We ran HSE06 on a mercury dopant on a silicon site (Hg(Si)) in alpha-quartz silicon(IV) oxide (most stable configuration of each charge state) (remark: a doubtful state; depends on the cell's size; not checked against measurements) and found that its defect relaxation volume for q = 0 is 43.6 Å³, its slope of the defect formation energy versus biaxial strain in the (001) plane (tensile positive) for charge state 0 is -217 meV/%, its strain sensitivity of the defect formation energy under [100] uniaxial tensile stress, signed minimum over orientations (q = 0) is -150 meV/% and its rate of change of the formation energy with uniaxial-stress tensile strain along [100], q = 0, highest value over orientations is -34 meV/%.